First-principles data

| Crystal | Symmetry | Method | Remark | Formation energy [eV/atom] |
|---|---|---|---|---|
| Pb₃SO₄I₂ | Amm2 | DFT (r2SCAN) | - | -1.0 |
| TiTeS₂ | Pmn2₁ | rVV10 | - | -0.9 |
| TiVN | P4/mmm | DFT (LDA) | - | -1.3 |
| Hf3ZrSe8 | P2/m | SevenNet-0+D3(BJ) (machine-learned potential) | - | -1.2 |
| SrCoSi | P4/nmm | DFT (PBEsol) | - | -0.5 |
| MgZn₂S₂Te | P3m1 | DFT (LDA) | - | -0.9 |
| MgCd₃HgSeTe₄ | Cm | hybrid DFT (HSE06) | - | -0.6 |
| Hg₆S₄SeTe | P3m1 | DFT (PBEsol) | - | -0.2 |
| Ba₂MgP₂ | Cmc2₁ | DFT (r2SCAN) | - | -1.2 |
| Ga₂AlPBi₂ | Imm2 | DFT (PBEsol) | - | 0.0 |
| GaAlAsSb | P3m1 | RPA@r²SCAN | - | -0.4 |
| CaSnCl4 | C2/m | rVV10 | - | -1.9 |
| LaCoP | I4₁md | DFT (PBEsol) | - | -1.0 |
| TaMoN | P4/nmm | PET-MAD-S 1.6 (machine-learned potential) | - | -0.9 |
| W₂MoAl | Ama2 | DFT (r2SCAN) | - | -0.1 |
| ScTiNi4Al2 | P4/mmm | DFT (r2SCAN) | - | -0.6 |
| Zr3Nb3SiAs2 | P-62m | AM05 | doubtful: it includes the strain energy of another functional's geometry | -0.8 |
| SrCdSSe | R3m | DFT (PBEsol) | - | -1.3 |
| Sr₆Te₃S₂Se | C2 | DFT (PBEsol) | - | -1.9 |
| CaZn₇O₈ | P3m1 | SevenNet-l3i5 (machine-learned potential) | - | -1.6 |
| AlB2-type yttrium diboride | - | vdW-DF2 | - | -0.5 |
| Ta3Mo3Ge2Si | P-62m | DFT (LDA) | - | -0.4 |
| Ag₂Au₂TeSe | Cmm2 | DFT (LDA) | - | 0.0 |
| ZrTi₂Ru₃ | P4/mmm | revTPSS | doubtful: it includes the strain energy of another functional's geometry | -0.7 |
| HfTaNbAu | I4/mmm | WC | doubtful: it includes the strain energy of another functional's geometry | -0.2 |
| Cd₂Mn₂SeTe₃ | P3m1 | r²SCAN+rVV10 | not the ground state | -0.6 |
| HfW₂VC₄ | I4/mmm | DFT (r2SCAN) | - | -0.3 |
| Y₄Ti₄Si₃Ge | I4mm | vdW-DF3-opt1 | - | -0.7 |
| Bi₂Te₅ | C2/m | rVV10 | - | 0.0 |
| AgInS2O8 | C2/m | DFT (PBEsol) | - | -1.3 |
| ordered Ga₀.₅In₀.₅P | C2/m | DFT (PBEsol) | - | -0.2 |
| Ga₄NP₂As | Pmm2 | DFT (LDA) | - | -0.4 |